Q: What does DFT (r2SCAN) give for the (001) facet of lanthanum ruthenium phosphide LaRu2P2 (I4/mmm, no. 139) (top layer a half-occupied layer of La, then P)?
A: The specific surface energy is 1.05 J/m².

Task: estimate the hybrid DFT (HSE06) result for the complex formed by a lanthanum-for-hafnium substitution and a sulfur-for-oxygen substitution (LaHf–SO) in monoclinic HfO2 (P21/c, no. 14) (remark: a level of La_Hf–S_O may be missing).
Answer: metastable (2+/+) thermodynamic transition level above the valence band edge 1.20 eV, metastable (2+/+) thermodynamic transition level below the conduction band edge 4.49 eV, metastable (+/0) thermodynamic transition level above the valence band edge 2.65 eV, metastable donor ionization energy (+/0) 3.03 eV, metastable acceptor ionization energy (0/-) 1.95 eV and metastable (0/-) thermodynamic transition level below the conduction band edge 3.74 eV

Q: What does hybrid DFT (HSE06) give for a disordered solid solution of Gd0.333Y2.667GaO6 (Cmc21, no. 36)?
A: The calculated electronic band gap is 5.40 eV.

Q: What does hybrid DFT (HSE06) give for the complex formed by substitutional carbon and a nitrogen interstitial (C(Si)–N(i)) in diamond cubic Si?
A: The (+/0) thermodynamic transition level above the valence band edge is 0.43 eV, the donor ionization energy (+/0) is 0.71 eV, the acceptor ionization energy (0/-) is 0.97 eV and the (0/-) thermodynamic transition level below the conduction band edge is 0.17 eV.

Q: What does DFT (r2SCAN) give for a neutral Ca vacancy in CaPd5P2 (Immm) (Ca-rich)?
A: The energy of formation with atoms fixed at their unrelaxed positions is 3.68 eV and the variation of the total magnetic moment is 0.0 μ_B.

Q: What does DFT (r2SCAN) give for the complex formed by a gallium-for-silicon substitution and a copper interstitial (Ga(Si)–Cu(i)) in α-quartz SiO2 (P3221, no. 154) (remark: the host may rearrange around Ga_Si–Cu_i(-2); the host may rearrange around Cu_i(-1))?
A: The binding energy Eb (positive if bound) for Ga(Si)^{-} + Cu(i)^{-} -> (Ga(Si)-Cu(i))^{2-} is -0.14 eV.

Task: estimate the DFT (r2SCAN) result for the (510) surface of CuTi2O5 (C2/c) (ending in 2 O (out of Ti2O4) over O, Ti2O (out of Ti2O4) and Ti2O4, from the bulk band edges).
Answer: conduction band minimum below the vacuum level 5.74 eV

Task: estimate the r2SCAN+rVV10 result for the Al2TeS2(110) surface (I41md, no. 109) (top layer S, then Al, from the bulk band edges).
Answer: IP 5.73 eV

Q: What does r2SCAN+rVV10 give for the (110) facet of praseodymium uranium selenide Pr2USe5 (Pnma, no. 62) (top layer Se, then Se, Se, Se and 2 Pr)?
A: The vertical relaxation of surface selenium (negative towards the centre of the slab) is -0.11 angstrom.

Q: What does r2SCAN+rVV10 give for the molybdenum telluride MoTe2 (P21/m, no. 11)?
A: The E_exfol is 21.0 meV/Å², the E_exfol/atom is 77 meV per atom, the Fermi-level DOS of the isolated layer is 0.17 per eV per atom, the valence–conduction band overlap in the monolayer is 0.18 eV and the monolayer work function is 4.70 eV.

Q: What does r2SCAN+U give for the (001) surface of brannerite-type MnV2O6 (C2/m) (ending in O over V)?
A: The vertical relaxation of surface oxygen (negative towards the centre of the slab) is 0.13 angstrom.

Q: What does DD-RSH-CAM give for the nitrogen vacancy (VN) in strontium tantalum nitride Sr2TaN3 (C2/c, no. 15) (8f lattice site located at 0.17, 0.34, 0.37) (remark: further charges may be stable)?
A: The acceptor ionization energy (0/-) is 3.53 eV and the (0/-) thermodynamic transition level below the conduction band edge is 0.47 eV.